formula, case, method, remark, result
amorphous indium gallium zinc oxide with an atomic ratio of In:Ga:Zn = 1:2:1, "O atom (bonded to 2 In and 1 Ga; 3.56 Å from the defect) at an O vacancy holding two H (charge 0; as two H on metals; the missing O was bonded to 1 Ga and 3 Zn; nearest metals Zn at 1.7 Å, Zn at 1.9 Å, Zn at 1.9 Å, Ga at 2.4 Å and In at 3.5 Å)", HSE06 on r2SCAN geometries, such values missed their lab check; a learned potential made the glass; includes a lasting rearrangement of the glass, quadrupole coupling C_Q of ¹⁷O 5.12 MHz
InGaZnO₄ with an amorphous structure, "O atom (bonded to 2 In and 1 Ga; 2.45 Å from the defect) at interstitial H (charge -1; as a hydroxyl; nearest metals Ga at 2.4 Å, In at 2.5 Å, In at 2.7 Å, In at 2.9 Å and In at 3.1 Å)", DFT (r2SCAN), "such values missed their lab check; a learned potential made the glass; metals trap two of the electrons, and in HSE06 such forms are almost never as stable as charge +1; includes a lasting rearrangement of the glass", quadrupole coupling C_Q of ¹⁷O 5.78 MHz; field-gradient asymmetry η 0.24